Calculated properties

[r2SCAN] β1-Cu3Al in Fm-3m, no. 225, isolated W solute atom (remark: it replaces Cu): enthalpy of solution at saturation = 1.69 eV, volume difference relative to the pure host = 7.0 Å³ per solute atom
[r2SCAN] Cu7Ag in Cmmm, (110) surface, ending in half a plane of Ag over Cu: E_vac − EF = 4.2 eV